According to BLYP+D3(BJ), TlGa₃AlAs₅ [R3m, rhombohedral] has an E_f of -0.27 eV/atom.
At the DFT-PBE level, Sr2TiNbO6 [P4/mmm] shows an E_f of -3.00 eV/atom.
At the DFT-PBE level, Sr₂ZrTiO₆ [I4/m, tetragonal] shows an E_f of -3.20 eV/atom.
At the PET-OMat-S (machine-learned potential) level, Pt₂Co₂SiSn₃ [Pm, monoclinic] shows an E_f of -0.33 eV/atom.
At the PBEsol+D3(BJ) level, SbBiSeTe₂ [R3m, rhombohedral] (remark: doubtful: it includes the strain energy of another functional's geometry) shows an E_f of -0.21 eV/atom.
According to rev-vdW-DF2, Cd₂Sn₂S₃Se [Pm, monoclinic] (remark: doubtful: it includes the strain energy of another functional's geometry) has an E_f of -0.55 eV/atom.
According to PET-MAD-S 1.6+D3(BJ) (machine-learned potential), SnSi₆C₇ [R3m, rhombohedral] has an E_f of -0.12 eV/atom.
According to DFT-PBEsol, Ta₄TeSe₇ [P3m1, trigonal] (remark: doubtful: it includes the strain energy of another functional's geometry) has an E_f of -0.74 eV/atom.
At the DFT-PBE level, In₅P₃As₂ [R3m, rhombohedral] shows an E_f of -0.24 eV/atom.
At the DFT-r2SCAN level, Ti₄Ni₄GeSi₃ [Pm, monoclinic] (remark: doubtful: it includes the strain energy of another functional's geometry) shows an E_f of -0.83 eV/atom.
At the DFT-PBEsol level, LiPd₄AgAl₂ [R3̄m, rhombohedral] shows an E_f of -0.66 eV/atom.
According to DFT-PBE, CdMgSSe [P3m1, trigonal] has an E_f of -0.97 eV/atom.
At the DFT-PBE level, LaYAl₂O₆ [R32, rhombohedral] shows an E_f of -3.30 eV/atom.
According to LAK, Ta₂HfSi₆ [C222, orthorhombic] (remark: doubtful: it includes the strain energy of another functional's geometry) has an E_f of -0.36 eV/atom.
According to PET-OMat-S (machine-learned potential), ZrSi₂N₄ [P2₁/m, monoclinic] has an E_f of -1.16 eV/atom.
According to DFT-PBEsol, TaNbW₅Mo [R3m, rhombohedral] has an E_f of -0.07 eV/atom.
At the DFT-r2SCAN level, Au2HgSiTe4 [I-42m] shows an E_f of -0.07 eV/atom.
At the DFT-PBE level, Cd4PTe2Br [Pmm2] shows an E_f of -0.41 eV/atom.
According to MACE-MPA-0 (machine-learned potential), In₃Ga₂ [C2/m, monoclinic] (remark: doubtful) has an E_f of 0.02 eV/atom.
According to PBE+D3(BJ), CuAsBr4 [C2/m] has an E_f of -0.49 eV/atom.
According to PBE+U, Eu4OCl6 [P63mc] has an E_f of -2.95 eV/atom.
At the PET-OMat-S (machine-learned potential) level, Sr2HgP2 [Ibam] shows an E_f of -0.74 eV/atom.
At the DFT-PBE level, Fe3Sb [Pm-3m] shows an E_f of 0.13 eV/atom.
At the rSCAN level, WC-type tungsten mononitride (remark: doubtful: it includes the strain energy of another functional's geometry) shows an E_f of -0.19 eV/atom. In experiments on it, the formation enthalpy is -24.5 kJ/mol (δ, WC-type, 298 K).
At the PET-OMat-S (machine-learned potential) level, YNiPb₃ [Cmmm, orthorhombic] shows an E_f of -0.10 eV/atom.
According to DFT (LDA), HfTiN₂ [C2/m, monoclinic] (remark: doubtful: it includes the strain energy of another functional's geometry) has an E_f of -2.11 eV/atom.
According to DFT-PBE, ZrCrGe₂ [Immm, orthorhombic] has an E_f of -0.46 eV/atom.
According to optB88-vdW, Ba2ZrPbO6 [I4/m] has an E_f of -2.85 eV/atom.
According to r2SCAN+D3(BJ), In₃Al₄P₄As₃ [R3m, rhombohedral] has an E_f of -0.50 eV/atom.
At the DFT-PBE level, yttrium orthoscandate [R3̄c, rhombohedral] (remark: doubtful: it includes the strain energy of another functional's geometry) shows an E_f of -3.46 eV/atom.
According to rev-vdW-DF2, Sn₂SSe [Pmc2₁, orthorhombic] has an E_f of -0.53 eV/atom.
At the DFT-PBEsol level, half-Heusler TaFeSb shows an E_f of -0.26 eV/atom.